Simulation summary

HISS gives orthorhombic lanthanum monogermanide (LaGe) in Cmcm, orthorhombic a density of states within about 0.2 eV of the Fermi energy of 0.590 states/eV per atom, a ⟨v_F⟩ of 3.945 10⁵ m/s, a modulus of rigidity (Hill average) of 48.67 GPa, a VRH Young's modulus of 119.1 GPa, a polycrystalline Poisson's ratio ν (Hill average) of 0.223 and a longitudinal wave speed c_L in a polycrystal of 4.570 km/s.